DFT results

r2SCAN run on BeZr6Cl12 (space group P-1) finished: net magnetization = 0.00 μB per atom